Simulation summary

With r2SCAN meta-GGA, we obtain for one Ir interstitial in hydrogenated amorphous silicon carbide, a-SiC:H, at 42% H (q = -1, ensemble mean over amorphous models, lowest-energy site in each) (remark: this method missed its lab check; the glass is a bond-switching model) a shortest Ir–X distance (X = any atom) of 1.96 angstrom.